First-principles data

[r2SCAN+U] NiSeO3 (nickel selenite) [Pnma], (001) facet, outermost layer O, subsurface 2 O: γ_surf = 0.4 J/m^2
[DFT-r2SCAN] CaScIrO6(10-10) [P-31c], outermost layer Sc (out of ScIrO2), subsurface 2 O, IrO2 (out of ScIrO2) and 2 O: γ_surf = 1.0 J/m^2
[DFT-r2SCAN] ScCo2Si2(101) [I4/mmm], outermost layer a half layer of Sc, subsurface Co: γ_surf = 2.5 J/m^2
[DFT-r2SCAN] Fe5Si(01-12) [P-3m1], outermost layer Fe5Si, subsurface Fe5Si: γ_surf = 2.3 J/m^2
[DFT-r2SCAN] LiSCN [Pnma], (111) surface, ending in half a plane of N over C: γ_surf = 0.2 J/m^2
[DFT-r2SCAN] Tl2TiF6(10-10) [P-3m1], outermost layer Tl, subsurface F: γ_surf = 0.2 J/m^2
[DFT-r2SCAN] Chevrel-phase CuMo3S4(001) [P-1], outermost layer Cu, subsurface S: γ_surf = 0.6 J/m^2
[DFT-r2SCAN] Ba3Sc2O7(103) [I4/mmm], outermost layer a half layer of Ba, subsurface O: γ_surf = 0.9 J/m^2
[DFT-r2SCAN] Pt2PdAl(001) [Fmmm], outermost layer a half layer of PtPd, subsurface PtAl: γ_surf = 2.1 J/m^2
[DFT-r2SCAN] Ti4NbBi4 [I4/m], (110) surface, ending in Bi over Ti: γ_surf = 0.4 J/m^2
[DFT-r2SCAN] TlTaS3 [Pnma], (101) surface, ending in Tl (out of TlS2) over S, Tl, 2 S (out of TlS2) and Ta: γ_surf = 0.2 J/m^2
[DFT-r2SCAN] Na3NiH5(111) [Cmcm], outermost layer Na, subsurface Na: γ_surf = 0.4 J/m^2